Simulation summary

Within r2SCAN+rVV10, one Nb atom on free-standing graphene with a 21.8° tilt boundary of pentagons and heptagons (where it lands) (remark: the spin state depends on the k-mesh) is found to have a Hirshfeld spin population of Nb, N↑ − N↓ of 1.23 μ_B and a net magnetic moment (spin) of 1 μ_B.